DFT results

With rev-vdW-DF2, we obtain for an ordered monolayer of the sulfonic acid C12H26O3S (R-SO3H → RSO3* + H*, R = dodecyl, H* on a surface anion) on clean rutile TiO2(110) slab (coverage 5.23 molecules nm⁻², 2 per surface cell) (remark: this kind of calculation missed its lab check; sensitive to the slab's thickness; such tilts were far too large; not every molecule is bonded to the surface; protons moved, so the layer isn't quite the equation's product) a mean chain tilt from the substrate normal of 23.5 deg.
Calculations on an ordered monolayer of the sulfonic acid C6H6O3S (R-SO3H → RSO3* + ½ H2, R = phenyl) on clean Al(111) (coverage 4.84 molecules nm⁻², 2 per surface cell) with rev-vdW-DF2 (remark: this kind of calculation missed its lab check; such tilts were far too large) yield a mean chain tilt from the substrate normal of 14 deg.
Calculations on an ordered monolayer of the alcohol C8H18O (R-OH → RO* + ½ H2, R = octyl) on clean Ta(110) (coverage 3.72 molecules nm⁻², 2 per surface cell) with rev-vdW-DF2 (remark: this kind of calculation missed its lab check; such tilts were far too large) yield a mean chain tilt from the substrate normal of 49.5 deg.
Calculations on an ordered monolayer of the thiol C18H38S (R-SH → RS* + ½ H2, R = octadecyl) on bare WC(0001), ending in W (coverage 5.47 molecules nm⁻², 2 per surface cell) with rev-vdW-DF2 (remark: this kind of calculation missed its lab check; such tilts were far too large) yield a mean chain tilt from the substrate normal of 27 deg.
With rev-vdW-DF2, we obtain for an ordered monolayer of the carboxylic acid C13H10O2 (R-COOH → RCOO* + H*, R = biphenyl-4-yl, H* on a surface anion) on clean rutile SnO2(110) slab (coverage 4.66 molecules nm⁻², 2 per surface cell) (remark: this kind of calculation missed its lab check; sensitive to the slab's thickness; such tilts were far too large; not every molecule is bonded to the surface; protons moved, so the layer isn't quite the equation's product) a mean chain tilt from the substrate normal of 1 deg.
Calculations on an ordered monolayer of the silanetriol C7H10O3Si (O-H* + R-Si(OH)3 → O-Si(OH)2R* + H2O, R = benzyl) on OH-saturated 4H-SiC(0001), each outermost Si carrying one OH (coverage 4.07 molecules nm⁻², 2 per surface cell) with rev-vdW-DF2 (remark: this kind of calculation missed its lab check; on the hexagonally stacked one of this polytype's two terraces; such tilts were far too large; the silanes aren't cross-linked) yield a mean chain tilt from the substrate normal of 16 deg.
Calculations on an ordered monolayer of the thiol C4H10S (R-SH → RS* + H*, R = butyl, H* on a surface anion) on bare AlN(10-10) (4.32 molecules per nm², 2 per cell) with rev-vdW-DF2 (remark: this kind of calculation missed its lab check; such tilts were far too large) yield a mean chain tilt from the substrate normal of 32 deg.
With rev-vdW-DF2, we obtain for an ordered monolayer of the phosphonic acid C12H27O3P (R-PO(OH)2 → RPO3H* + ½ H2, R = dodecyl) on bare CoSi2(111), ending in a Si-Co-Si trilayer (coverage 4.1 molecules nm⁻², 2 per surface cell) (remark: this kind of calculation missed its lab check; such tilts were far too large; a proton has passed between the heads, so the equation gives their average form; includes a rearrangement of the surface) a mean chain tilt from the substrate normal of 43.5 deg.
With rev-vdW-DF2, we obtain for an ordered monolayer of the amine C18H39N (R-NH2 → RNH2*, R = octadecyl) on bare Ti(0001) (5.39 molecules per nm², 2 per cell) (remark: this kind of calculation missed its lab check; r2SCAN+rVV10's magnetism here may be an artefact; such tilts were far too large; without spin, though the layer may be magnetic) a mean chain tilt from the substrate normal of 18.5 deg.
Calculations on an ordered monolayer of the alcohol C8H18O (R-OH → RO* + ½ H2, R = octyl) on clean Ag(111) (coverage 5.56 molecules nm⁻², 2 per surface cell) with rev-vdW-DF2 (remark: this kind of calculation missed its lab check; such tilts were far too large) yield a mean chain tilt from the substrate normal of 29.5 deg.